Calculated properties

crystal; space group; system; functional; remark; result
AgCd2GaO4; I-42m, tetragonal; -; DFT (PBEsol); -; volume 14.7 Å³/atom
MgGa5; C2/m, monoclinic; (100) surface, 9.1 Å film; hybrid DFT (HSE06); doubtful; density of states within about 0.2 eV of the Fermi level 0.264 states/eV per atom
Sn3S4Se2; C2/m, monoclinic; -; r2SCAN+D3(BJ); -; mean spacing of the layers 6.066 Å
MgCd3Zn2O6; R3, rhombohedral; Mg-site La, 1 in 4; EV93; -; "calculated widest gap near the Fermi level 0.826 eV; calculated gap between filled and empty levels 0.000 eV"
Rh2ZnIn5; P42/m; neutral Zn-on-In antisite (2-fold site), 32-atom cell, from the pure elements; BEEF-vdW; doubtful: it includes the strain energy of another functional's geometry; formation energy -0.27 eV
Mg5CdSSe5; P31m, trigonal; -; SevenNet-0 (machine-learned potential); -; "elastic constant C44 14.69 GPa; highest zone-centre vibration of the computed cell 294.5 cm⁻¹; energy of mixing from Cd6SSe5 and Mg6SSe5 in the P31m structure 1.238 meV/atom; Poisson's ratio (Hill average) 0.339; longitudinal speed of sound in a polycrystal 4.465 km/s; transverse speed of sound in a polycrystal 2.202 km/s"
Nb6C3N; R3; neutral Nb vacancy (site 1 of 2), 40-atom cell; DFT (r2SCAN); -; density of states within about 0.4 eV of the Fermi level 0.431 states/eV per atom
MgRh2Zn2; -; film with its surfaces parallel to the (100) planes, about 14 Å thick (on the ordered crystal's own axes), with Cd for the outermost Zn; vdW-DF-cx; -; calculated band gap 0.00 eV
ordered Ta0.5Nb0.5MoP2; P3m1, trigonal; -; MS0; -; density of states within about 0.4 eV of the Fermi level 0.377 states/eV per atom
BaAsF; Cmcm; (001) surface, 10.7 Å film; DFT (PBEsol); doubtful; work function 2.92 eV
SrBiVO5; P-1, triclinic; O-site F (site 3 of 5), 1 in 20; DFT (PBEsol); -; substitution energy 0.03 eV
Rb2PBr5; -; film with its surfaces parallel to the (100) planes, about 12 Å thick (on the ordered crystal's own axes), with Cl for the outermost Br; HSE12s; -; ionization energy 6.14 eV